Simulation summary

At the MACE-MPA-0 (machine-learned potential) level, GaGe2Si in P-1, #2 shows an energy relative to the P2 ordering of -14.12 meV per atom.